{"compound": "ordered AgTiSi₀.₅Ge₀.₅", "space_group": "#31", "system": "neutral Ti vacancy (7-fold site), relative to the pure elements, supercell of 24 atoms", "method": "PET-OMat-S (machine-learned potential)", "ΔEf [eV]": 1.7}
{"compound": "Pd6GeSi2", "space_group": "P31m", "system": "neutral Pd vacancy (4-fold site), 27-atom cell, from the pure elements", "method": "DFT (r2SCAN)", "ΔEf [eV]": 1.3}
{"compound": "YAl2", "space_group": "Fd-3m", "system": "neutral Y vacancy, 24-atom cell, Al-rich", "method": "DFT (PBEsol)", "ΔEf [eV]": 0.6}
{"compound": "Ga₃Al₃As₅Sb", "space_group": "#1", "system": "neutral As vacancy (site 2 of 5), relative to the pure elements, supercell of 24 atoms", "method": "DFT (PBE)", "remark": "doubtful", "ΔEf [eV]": 3.3}
{"compound": "CaS", "space_group": "#139", "system": "neutral S vacancy, -1.5% biaxial (001) strain, 32-atom supercell, Ca-rich conditions", "method": "DFT (PBEsol)", "remark": "doubtful: it includes the strain energy of another functional's geometry", "ΔEf [eV]": 0.4}
{"compound": "ordered W₀.₇₅Mo₀.₂₅S₂", "space_group": "#25", "system": "neutral W vacancy (site 2 of 3), relative to the pure elements, supercell of 24 atoms", "method": "MACE-MPA-0+D3(BJ) (machine-learned potential)", "ΔEf [eV]": 4.8}
{"compound": "W2MoSi6", "space_group": "Fmmm", "system": "neutral C interstitial, 27-atom cell, from the pure elements", "method": "BLYP", "remark": "doubtful: it includes the strain energy of another functional's geometry", "ΔEf [eV]": 4.5}
{"compound": "CdZn3O4", "space_group": "P3m1", "system": "neutral O vacancy (site 3 of 8), 48-atom cell, from the pure elements", "method": "SevenNet-0 (machine-learned potential)", "ΔEf [eV]": 4.5}